{"formula": "tetragonal CeMgSbN", "sg": "P4/nmm, tetragonal", "case": "121Sb Mössbauer spectrum", "xc": "r²SCAN", "Sb IS vs. InSb [mm/s]": 0.56, "quadrupolar coupling constant at the Sb nucleus [mm/s]": -3.13, "EFG tensor eigenvalue V_zz for Sb [×10²¹ V/m²]": 7.15, "asymmetry parameter of the electric field gradient at Sb": 0.00}
{"formula": "V5WMn4", "sg": "P4/mmm", "xc": "r²SCAN", "nearest-neighbour V–Mn distance [Å]": 2.57, "nearest-neighbour V–W distance [Å]": 2.63}
{"formula": "triclinic PbPd2Pa2S6", "sg": "P-1, triclinic", "xc": "r2SCAN shifted to the HSE06 gap", "long-wavelength refractive index": 3.25, "high-frequency dielectric constant": 10.5, "refractive index at a wavelength of 589 nm": 3.70, "optical anisotropy Δn in the long-wavelength limit": 0.224, "birefringence value (Δn) at λ = 589 nm": 0.524, "direct absorption edge (α = 1 μm⁻¹) [eV]": 1.66}
{"formula": "La2Pd5Sn2", "sg": "P4/mmm", "xc": "r²SCAN", "EFG tensor eigenvalue V_zz for Sn [×10²¹ V/m²]": 12.7, "asymmetry parameter of the electric field gradient at Sn": 0.00}
{"formula": "monoclinic Rb3TlO3", "sg": "P21/c, monoclinic", "xc": "r²SCAN", "formation energy from the elements [eV atom⁻¹]": -1.21}
{"formula": "Y2Mg3In", "sg": "Fmmm", "xc": "r²SCAN", "nearest-neighbour Mg–In distance [Å]": 2.89, "nearest-neighbour Y–In distance [Å]": 3.38, "nearest-neighbour Y–Mg distance [Å]": 3.39}
{"formula": "tetragonal Li2Mn2As2H", "sg": "I4/mmm, tetragonal", "xc": "r²SCAN", "reflectance (λ = 450 nm) [%]": 30, "reflectance (λ = 550 nm) [%]": 27, "reflectance (λ = 633 nm) [%]": 35, "reflectance (λ = 650 nm) [%]": 36}
{"formula": "rhombohedral Cs3La3ZrSe8", "sg": "R-3m, rhombohedral", "xc": "r2SCAN+rVV10", "nearest-neighbour Zr–Se distance [Å]": 2.74, "nearest-neighbour La–Se distance [Å]": 2.98, "nearest-neighbour Cs–Se distance [Å]": 3.59}
{"formula": "monoclinic C14H15BrO3", "sg": "P21, monoclinic", "xc": "r2SCAN+rVV10", "EFG tensor eigenvalue V_zz for Br [×10²¹ V/m²]": 68.5, "asymmetry parameter of the electric field gradient at Br": 0.02, "absolute value of the nuclear quadrupole coupling constant of bromine [MHz]": 512, "Br NQR frequency ν_NQR (highest line) [MHz]": 256}
{"formula": "orthorhombic Cs2LiAsO4", "sg": "Cmc21, orthorhombic", "xc": "r²SCAN", "hydrostatic pressure coefficient of the energy gap [meV/GPa]": 137, "calculated bandgap volume deformation potential α_V [eV]": -4.52, "calculated rate of change of the minimum vertical gap with the natural logarithm of volume [eV]": -4.60, "hydrostatic bulk modulus [GPa]": 33.0}
{"formula": "tetragonal Hf4TiZn5", "sg": "P4/mmm, tetragonal", "xc": "r²SCAN", "average QTAIM atomic volume of Hf [Å3]": 16.6, "average QTAIM atomic volume of Ti [Å3]": 12.3, "average QTAIM atomic volume of Zn [Å3]": 18.6}
{"formula": "monoclinic Ba2CaLaTe4", "sg": "P2/m, monoclinic", "xc": "r2SCAN+rVV10", "remark": "metallic, and in good metals electrons carry most of the heat", "B/G": 1.80, "longitudinal sound velocity v_L [km/s]": 3.65, "transverse wave speed c_T [km/s]": 2.06, "mean sound velocity v_m [km/s]": 2.30, "Debye temperature T_D [K]": 204, "minimum lattice thermal conductivity κ_min [W m⁻¹ K⁻¹]": 0.39}
{"formula": "hexagonal Nb2FeSi3", "sg": "P63/mmc, hexagonal", "xc": "r²SCAN", "absorption cross section per unit volume of a small sphere in water from 400 to 700 nm [μm²/μm³]": 7.9, "absorption cross section per unit volume of a small sphere in water from 700 to 1350 nm [μm²/μm³]": 4.3}
{"formula": "triclinic C8H12NNaO10", "sg": "P-1, triclinic", "xc": "r2SCAN with spin–orbit coupling", "spin-orbit-induced spin splitting in the valence band [meV]": 0.00, "α (VB spin splitting) [eV Å]": 0.00, "conduction-band spin splitting [meV]": 0.00, "spin-splitting coefficient α for conduction electrons [eV Å]": 0.00}
{"formula": "orthorhombic GdFeC2", "sg": "Amm2, orthorhombic", "xc": "r²SCAN", "EFG tensor eigenvalue V_zz for Gd [×10²¹ V/m²]": -4.80, "asymmetry parameter of the electric field gradient at Gd": 0.83, "absolute value of the nuclear quadrupole coupling constant of gadolinium [MHz]": 147, "Gd NQR frequency ν_NQR (highest line) [MHz]": 81.7, "EFG tensor eigenvalue V_zz for Fe [×10²¹ V/m²]": -4.43, "asymmetry parameter of the electric field gradient at Fe": 0.21}
{"formula": "hexagonal Sc10Ga3As3", "sg": "P-62m, hexagonal", "xc": "r²SCAN", "plasma energy ħω_p [eV]": 1.47, "v_F,rms [×10⁵ m/s]": 1.95, "figure of merit ρ_0λ [×10⁻¹⁶ Ω m²]": 47.7, "lowest Drude plasma frequency [eV]": 1.12, "maximum Drude plasma frequency [eV]": 1.62, "ρ × λ (best axis) [×10⁻¹⁶ Ω m²]": 41.1}